DFT results

Ag3 Sb1 Te4 [C2/m, monoclinic] | MACE-MPA-0 (machine-learned potential) | enthalpy of formation -0.1 eV per atom